Simulation summary

Crystal  Symmetry  Case  Functional  Result
trigonal Cd1 Ir2 O6  P-31m, #162  face: (0 0 1)  a learned potential, on slabs that it relaxed and DFT didn't  Wulff-averaged surface energy from slabs optimized by a machine learning interatomic potential without DFT relaxation 1.08 J/m²; area fraction of the dominant facet family in the Wulff shape (MLIP-relaxed slabs, no DFT relaxation) 62 %; flatness of the Wulff construction from slabs optimized with a machine-learned interatomic potential and not with DFT 1.76; Wulff shape elongation (MLIP-relaxed slabs, no DFT relaxation) 1; sphericity of the equilibrium crystal shape from slabs relaxed with a machine-learning potential rather than DFT 0.89; A({001})/A_total in the Wulff construction (slabs relaxed by MLIP only, not DFT) 16.4 %
orthorhombic Ga4 Hf5  Pnma, #62  -  a learned potential, on slabs that it relaxed and DFT didn't  Wulff-averaged surface energy from slabs optimized by a machine learning interatomic potential without DFT relaxation 2.048 J/m²; area fraction of the dominant facet family in the Wulff shape (MLIP-relaxed slabs, no DFT relaxation) 15 %; flatness of the Wulff construction from slabs optimized with a machine-learned interatomic potential and not with DFT 1.01; Wulff shape elongation (MLIP-relaxed slabs, no DFT relaxation) 1.01; sphericity of the equilibrium crystal shape from slabs relaxed with a machine-learning potential rather than DFT 0.98
chalcopyrite-type zinc tin antimonide  -  face: (0 0 1)  a learned potential, on slabs that it relaxed and DFT didn't  Wulff-averaged surface energy from slabs optimized by a machine learning interatomic potential without DFT relaxation 0.70 J/m²; area fraction of the dominant facet family in the Wulff shape (MLIP-relaxed slabs, no DFT relaxation) 35 %; flatness of the Wulff construction from slabs optimized with a machine-learned interatomic potential and not with DFT 1; Wulff shape elongation (MLIP-relaxed slabs, no DFT relaxation) 1.06; sphericity of the equilibrium crystal shape from slabs relaxed with a machine-learning potential rather than DFT 0.97; A({001})/A_total in the Wulff construction (slabs relaxed by MLIP only, not DFT) 4 %
triclinic CaGe2O5  -  -  a learned potential, on slabs that it relaxed and DFT didn't  Wulff-averaged surface energy from slabs optimized by a machine learning interatomic potential without DFT relaxation 1.21 J/m²; area fraction of the dominant facet family in the Wulff shape (MLIP-relaxed slabs, no DFT relaxation) 33 %; flatness of the Wulff construction from slabs optimized with a machine-learned interatomic potential and not with DFT 1.73; Wulff shape elongation (MLIP-relaxed slabs, no DFT relaxation) 1.21; sphericity of the equilibrium crystal shape from slabs relaxed with a machine-learning potential rather than DFT 0.869
monoclinic As6 Ni1 Rh1  C2/m, #12  -  a learned potential, on slabs that it relaxed and DFT didn't  Wulff-averaged surface energy from slabs optimized by a machine learning interatomic potential without DFT relaxation 1.22 J/m²; area fraction of the dominant facet family in the Wulff shape (MLIP-relaxed slabs, no DFT relaxation) 14 %; flatness of the Wulff construction from slabs optimized with a machine-learned interatomic potential and not with DFT 1.01; Wulff shape elongation (MLIP-relaxed slabs, no DFT relaxation) 1.01; sphericity of the equilibrium crystal shape from slabs relaxed with a machine-learning potential rather than DFT 0.96
LiNbO3-type zinc tin trioxide  R3c, #161  -  a learned potential, on slabs that it relaxed and DFT didn't  Wulff-averaged surface energy from slabs optimized by a machine learning interatomic potential without DFT relaxation 1.80 J/m²; area fraction of the dominant facet family in the Wulff shape (MLIP-relaxed slabs, no DFT relaxation) 41 %; flatness of the Wulff construction from slabs optimized with a machine-learned interatomic potential and not with DFT 1; Wulff shape elongation (MLIP-relaxed slabs, no DFT relaxation) 1; sphericity of the equilibrium crystal shape from slabs relaxed with a machine-learning potential rather than DFT 0.955
monoclinic Dy5 Se7  C2/m, #12  -  a learned potential, on slabs that it relaxed and DFT didn't  Wulff-averaged surface energy from slabs optimized by a machine learning interatomic potential without DFT relaxation 0.73 J/m²; area fraction of the dominant facet family in the Wulff shape (MLIP-relaxed slabs, no DFT relaxation) 41 %; flatness of the Wulff construction from slabs optimized with a machine-learned interatomic potential and not with DFT 1.151; Wulff shape elongation (MLIP-relaxed slabs, no DFT relaxation) 1.05; sphericity of the equilibrium crystal shape from slabs relaxed with a machine-learning potential rather than DFT 0.89
Er2OsCd  P4/mmm  -  a learned potential, on slabs that it relaxed and DFT didn't  Wulff-averaged surface energy from slabs optimized by a machine learning interatomic potential without DFT relaxation 1.46 J/m²; area fraction of the dominant facet family in the Wulff shape (MLIP-relaxed slabs, no DFT relaxation) 24 %; flatness of the Wulff construction from slabs optimized with a machine-learned interatomic potential and not with DFT 1.387; Wulff shape elongation (MLIP-relaxed slabs, no DFT relaxation) 1; sphericity of the equilibrium crystal shape from slabs relaxed with a machine-learning potential rather than DFT 0.95
tetragonal Nb3 Si1  I-4, #82  -  a learned potential, on slabs that it relaxed and DFT didn't  Wulff-averaged surface energy from slabs optimized by a machine learning interatomic potential without DFT relaxation 2.764 J/m²; area fraction of the dominant facet family in the Wulff shape (MLIP-relaxed slabs, no DFT relaxation) 13 %; flatness of the Wulff construction from slabs optimized with a machine-learned interatomic potential and not with DFT 1; Wulff shape elongation (MLIP-relaxed slabs, no DFT relaxation) 1.02; sphericity of the equilibrium crystal shape from slabs relaxed with a machine-learning potential rather than DFT 0.98
monoclinic Sb2 Sr1  C2/m, #12  face: (1 1 0)  a learned potential, on slabs that it relaxed and DFT didn't  Wulff-averaged surface energy from slabs optimized by a machine learning interatomic potential without DFT relaxation 0.39 J/m²; area fraction of the dominant facet family in the Wulff shape (MLIP-relaxed slabs, no DFT relaxation) 41 %; flatness of the Wulff construction from slabs optimized with a machine-learned interatomic potential and not with DFT 1.546; Wulff shape elongation (MLIP-relaxed slabs, no DFT relaxation) 1.18; sphericity of the equilibrium crystal shape from slabs relaxed with a machine-learning potential rather than DFT 0.86; A({110})/A_total in the Wulff construction (slabs relaxed by MLIP only, not DFT) 13 %
tetragonal Ag1 Al5 Se8  P-42m, #111  -  a learned potential, on slabs that it relaxed and DFT didn't  Wulff-averaged surface energy from slabs optimized by a machine learning interatomic potential without DFT relaxation 0.50 J/m²; area fraction of the dominant facet family in the Wulff shape (MLIP-relaxed slabs, no DFT relaxation) 48 %; flatness of the Wulff construction from slabs optimized with a machine-learned interatomic potential and not with DFT 1.58; Wulff shape elongation (MLIP-relaxed slabs, no DFT relaxation) 1; sphericity of the equilibrium crystal shape from slabs relaxed with a machine-learning potential rather than DFT 0.82
Na4HfSe4  P42/nmc  face: (0 0 1)  a learned potential, on slabs that it relaxed and DFT didn't  Wulff-averaged surface energy from slabs optimized by a machine learning interatomic potential without DFT relaxation 0.30 J/m²; area fraction of the dominant facet family in the Wulff shape (MLIP-relaxed slabs, no DFT relaxation) 71 %; flatness of the Wulff construction from slabs optimized with a machine-learned interatomic potential and not with DFT 1; Wulff shape elongation (MLIP-relaxed slabs, no DFT relaxation) 1.78; sphericity of the equilibrium crystal shape from slabs relaxed with a machine-learning potential rather than DFT 0.83; A({001})/A_total in the Wulff construction (slabs relaxed by MLIP only, not DFT) 0.00 %
tetragonal Cu2 Hg1 O4  I4_1/a, #88  -  a learned potential, on slabs that it relaxed and DFT didn't  Wulff-averaged surface energy from slabs optimized by a machine learning interatomic potential without DFT relaxation 1.275 J/m²; area fraction of the dominant facet family in the Wulff shape (MLIP-relaxed slabs, no DFT relaxation) 32 %; flatness of the Wulff construction from slabs optimized with a machine-learned interatomic potential and not with DFT 1; Wulff shape elongation (MLIP-relaxed slabs, no DFT relaxation) 1.21; sphericity of the equilibrium crystal shape from slabs relaxed with a machine-learning potential rather than DFT 0.96
Ca2Pt2In  C2/c  -  a learned potential, on slabs that it relaxed and DFT didn't  Wulff-averaged surface energy from slabs optimized by a machine learning interatomic potential without DFT relaxation 1.20 J/m²; area fraction of the dominant facet family in the Wulff shape (MLIP-relaxed slabs, no DFT relaxation) 15 %; flatness of the Wulff construction from slabs optimized with a machine-learned interatomic potential and not with DFT 1.02; Wulff shape elongation (MLIP-relaxed slabs, no DFT relaxation) 1.1; sphericity of the equilibrium crystal shape from slabs relaxed with a machine-learning potential rather than DFT 0.97
orthorhombic Ba2 Co1 O4  Pnma, #62  -  a learned potential, on slabs that it relaxed and DFT didn't  Wulff-averaged surface energy from slabs optimized by a machine learning interatomic potential without DFT relaxation 0.81 J/m²; area fraction of the dominant facet family in the Wulff shape (MLIP-relaxed slabs, no DFT relaxation) 25 %; flatness of the Wulff construction from slabs optimized with a machine-learned interatomic potential and not with DFT 1.09; Wulff shape elongation (MLIP-relaxed slabs, no DFT relaxation) 1.02; sphericity of the equilibrium crystal shape from slabs relaxed with a machine-learning potential rather than DFT 0.941
monoclinic copper metagermanate (CuGeO3)  P2_1/c, #14  -  a learned potential, on slabs that it relaxed and DFT didn't  Wulff-averaged surface energy from slabs optimized by a machine learning interatomic potential without DFT relaxation 0.92 J/m²; area fraction of the dominant facet family in the Wulff shape (MLIP-relaxed slabs, no DFT relaxation) 25 %; flatness of the Wulff construction from slabs optimized with a machine-learned interatomic potential and not with DFT 1.5; Wulff shape elongation (MLIP-relaxed slabs, no DFT relaxation) 1.11; sphericity of the equilibrium crystal shape from slabs relaxed with a machine-learning potential rather than DFT 0.88
hexagonal Bi2 Ca3 Sb1  P6_3/mcm, #193  face: (0 0 1)  a learned potential, on slabs that it relaxed and DFT didn't  Wulff-averaged surface energy from slabs optimized by a machine learning interatomic potential without DFT relaxation 0.62 J/m²; area fraction of the dominant facet family in the Wulff shape (MLIP-relaxed slabs, no DFT relaxation) 57 %; flatness of the Wulff construction from slabs optimized with a machine-learned interatomic potential and not with DFT 1.09; Wulff shape elongation (MLIP-relaxed slabs, no DFT relaxation) 1; sphericity of the equilibrium crystal shape from slabs relaxed with a machine-learning potential rather than DFT 0.94; A({001})/A_total in the Wulff construction (slabs relaxed by MLIP only, not DFT) 0.00 %